Simulation summary

- orthorhombic Ti₄CuAg₅ (space group Amm2): r²SCAN+D3(BJ)-ATM (remark: doubtful: it includes the strain energy of another functional's geometry) energy of mixing from Ti2Cu3 and Ti2Ag3 in the I4/mmm structure 38.41 meV/atom
- tetragonal Ti₈Co₃Ag (space group P4/mmm), Cd(Ag) center, substituted fraction x = 1/4: r2SCAN (remark: doubtful) substitution energy -0.08 eV
- tetragonal HfCoIn₅ (space group P4/mmm), V(In)× center (11-fold site), supercell size: 28 atoms, reference: pure elements: HSE06 (remark: doubtful: it includes the strain energy of another functional's geometry) formation energy 0.46 eV
- Mg2Cd2S3Te (space group P3m1), (11-20) surface, 6.3 Å film: HSE06 electron affinity 3.22 eV
- tetragonal BaMg₄GeSi₂ (space group P4/mmm), Mg(Si)× center, supercell size: 32 atoms, reference: pure elements: PET-MAD-S 1.6 (machine-learned potential) formation energy 1.76 eV
- orthorhombic HfSn₂GeO₈ (space group Immm): TASK onset of strong absorption (10 per μm) 5.526 eV, reflectance at 589 nm 9.553 %, refractive index at 589 nm 1.895, extinction coefficient at 589 nm 0.000, refractive index at 193 nm 2.229, extinction coefficient at 193 nm 0.383
- hexagonal Sc₄ZnC₂Bi (space group P-6m2): MACE-MPA-0 (machine-learned potential) shear modulus (Hill average) 44.73 GPa, Young's modulus (Hill average) 111.7 GPa, elastic constant C11 149.1 GPa, elastic constant C12 54.32 GPa, elastic constant C13 36.01 GPa, elastic constant C33 123.0 GPa
- B1 ScS, Ga(Sc) center, substituted fraction x = 1/16: LDA (remark: doubtful: it includes the strain energy of another functional's geometry) substitution energy 3.32 eV